r²SCAN gives KCrOF3 (Pbam) a net magnetic moment μ of 0.00 μB/atom.
PBE predicts that NdPd2As2 (I4/mmm) has a net magnetic moment μ of 0.68 μB/atom.
PBEsol gives BaFe2O6Pb (P4/mmm) ((001) biaxial strain, ε = -1.6%) a net magnetic moment μ of 0.70 μB/atom.
LDA+U predicts that spinel CdCr2S4 (moments aligned ferromagnetically) has a net magnetic moment μ of 0.86 μB/atom. In the lab, CdCr2S4 (spinel, Fd-3m) shows a saturation moment per atom of 0.843 μB.
LDA predicts that C2FeNiO6 (R-3) (remark: not the ground state) has a net magnetic moment μ of 0.60 μB/atom.
PBE predicts that CoRu (Cmmm) has a net magnetic moment μ of 1.21 μB/atom.
PBE+U gives CoK2O4Zn2 (C2/c) a net magnetic moment μ of 0.00 μB/atom.
LDA gives O8VWZr2 (Cmmm) ((001) biaxial strain, ε = -1.5%) a net magnetic moment μ of 0.25 μB/atom.
revPBE gives MnFeCoNi5 (Pmm2) a net magnetic moment μ of 1.32 μB/atom.
LDA predicts that AlFe2Mn (R-3m) ((11-20) biaxial strain, ε = +1%) has a net magnetic moment μ of 0.00 μB/atom. As measured, unstrained AlFe2Mn (L2_1, Fm-3m) has a saturation moment per atom of 0.395 μB.
PBE gives Fe2Ni3Pt3 (Cmmm) (uniaxially strained by -1.5% along [010]) a net magnetic moment μ of 1.20 μB/atom.
LDA gives ferrite (Fe) a net magnetic moment μ of 2.11 μB/atom. Measurements on Fe (Im-3m) find a saturation moment per atom of 2.218 μB.